Calculated properties

| formula | symmetry | system | theory | remark | result |
|---|---|---|---|---|---|
| Mn2Pd6Ag | C2/m | (001) surface, 7.8 Å film | WC | not the ground state | density of states within about 0.2 eV of the Fermi energy 0.706 states/eV per atom; spin polarisation near the Fermi level -14.96 %; maximum local spin moment 4.050 Bohr magnetons |
| ZrAuAl2 intermetallic | Cmcm | (100) facet, 10.2 Å film | HISS | - | density of states within about 0.2 eV of the Fermi energy 0.433 states/eV per atom |
| LaPtGa2 intermetallic | Cmcm | (100) facet, 8.7 Å film | r2SCAN | - | density of states within about 0.2 eV of the Fermi energy 0.646 states/eV per atom |
| Ti4Ir2Co intermetallic | R-3m | (10-11) facet, 10.9 Å film | r²SCAN+rVV10 | doubtful: the run may have ended in a false, metastable or unconverged electronic or spin state | density of states within about 0.2 eV of the Fermi energy 0.780 states/eV per atom; spin polarisation near the Fermi level 20.24 %; maximum local spin moment 1.356 Bohr magnetons |
| In2SbSe(110) slab | P4/mmm | 14.8 Å film | PBEsol | - | density of states within about 0.2 eV of the Fermi energy 0.279 states/eV per atom |
| HfTi5Ga6 intermetallic | Immm | (001) facet, 6.0 Å film | HSE06 | - | density of states within about 0.2 eV of the Fermi energy 0.729 states/eV per atom |
| CoNi3 intermetallic | P-6m2 | (11-20) facet, 4.9 Å film | HSE06 | doubtful: the cells may be in different spin or electronic states, so their differences needn't come from the stated change | density of states within about 0.2 eV of the Fermi energy 0.284 states/eV per atom; spin polarisation near the Fermi level 1.11 %; maximum local spin moment 2.177 Bohr magnetons |
| Ti6C2N(100) slab | P42/mnm | 9.9 Å film | LDA | - | density of states within about 0.2 eV of the Fermi energy 0.718 states/eV per atom |
| NbPd2 intermetallic | - | (010) film, about 10 Å thick | HSE12 | - | density of states within about 0.2 eV of the Fermi energy 0.466 states/eV per atom |
| LaYAgCu intermetallic | P4mm | (110) facet, 5.0 Å film | r2SCAN | - | density of states within about 0.2 eV of the Fermi energy 1.210 states/eV per atom |
| TiCuAl2 intermetallic | R-3m | (11-20) facet, 7.1 Å film | LDA | - | density of states within about 0.2 eV of the Fermi energy 0.818 states/eV per atom |
| BaPd2Al5 intermetallic | Immm | (010) facet, 11.0 Å film | HSEsol | - | density of states within about 0.2 eV of the Fermi energy 0.337 states/eV per atom |
| MnFePdNi intermetallic | P3m1 | (11-20) facet, 3.8 Å film | r2SCAN | - | density of states within about 0.2 eV of the Fermi energy 0.685 states/eV per atom; spin polarisation near the Fermi level -60.56 %; maximum local spin moment 4.133 Bohr magnetons |
| V5Cr4Ni | P4/mmm | (110) surface, 6.1 Å film | HSEsol | - | density of states within about 0.2 eV of the Fermi energy 0.727 states/eV per atom |
| SrAgBi intermetallic | R-3m | (11-20) facet, 7.5 Å film | r2SCAN | - | density of states within about 0.2 eV of the Fermi energy 0.310 states/eV per atom |
| Sc2Rh6B (scandium rhodium boride) | Fm-3m | (111) facet, 4.6 Å film | HSE06 | - | density of states within about 0.2 eV of the Fermi energy 0.613 states/eV per atom |
| LaIrAl3 intermetallic | - | (100) film, about 9 Å thick, with In for the outermost Al | HISS+SOC | doubtful | density of states within about 0.2 eV of the Fermi energy 0.516 states/eV per atom |
| WC-type HfS | - | - | WC | - | density of states within about 0.2 eV of the Fermi energy 0.070 states/eV per atom |
| MnFe2Ni3 intermetallic | P4/mmm | (101) facet, 9.5 Å film | SCAN+rVV10 | - | density of states within about 0.2 eV of the Fermi energy 0.606 states/eV per atom; spin polarisation near the Fermi level -40.06 %; maximum local spin moment 3.815 Bohr magnetons |
| Ti4Mo intermetallic | I4/m | (100) facet, 3.6 Å film | HSE06 | - | density of states within about 0.2 eV of the Fermi energy 1.050 states/eV per atom |
| TaNi intermetallic | P4/nmm | (001) facet, 5.8 Å film | PBEsol | - | density of states within about 0.2 eV of the Fermi energy 1.643 states/eV per atom |
| Nb7Rh6 intermetallic | R-3m | (10-11) facet, 8.9 Å film | HSE06 | - | density of states within about 0.2 eV of the Fermi energy 0.856 states/eV per atom |
| Ru3Ir intermetallic | P-6m2 | (11-20) facet, 6.7 Å film | vdW-DF-cx | - | density of states within about 0.2 eV of the Fermi energy 1.302 states/eV per atom |
| YbPb intermetallic | P4/mmm | (101) facet, 13.8 Å film | MS-PBEl | - | density of states within about 0.2 eV of the Fermi energy 0.423 states/eV per atom |